Calculated properties

La2SeS3 (Imm2); r²SCAN; harmonic mean of the directional hole effective masses: 0.698 mₑ; maximum zone-centre vibrational frequency of the computational cell: 397.1 cm-1; E_mix (ref. LaSe2 and LaS2, both Immm): -16.40 meV atom⁻¹
NaLiCd3O4 (Cm); TASK (remark: doubtful); harmonic mean of the directional hole effective masses: 1.229 mₑ
Ga2MgS2SeTe (P1, no. 1); LDA; harmonic mean of the directional hole effective masses: 0.326 mₑ; E_mix (ref. MgGa2Se3Te and MgGa2S3Te, both P1): 0.471 meV atom⁻¹
Cl6SrTh (R-3, no. 148); PBEsol (remark: doubtful); harmonic mean of the directional hole effective masses: 3.651 mₑ
Al3Ga4N7 (R3m, no. 160); r²SCAN; harmonic mean of the directional hole effective masses: 0.625 mₑ
Na3BiSe4 (I-42m); LDA; harmonic mean of the directional hole effective masses: 1.516 mₑ
BrCa4ClP2 (P2/m, no. 10); r²SCAN; harmonic mean of the directional hole effective masses: 0.788 mₑ
MgIn2GeN4 (Pm); PBEsol (remark: doubtful); harmonic mean of the directional hole effective masses: 0.196 mₑ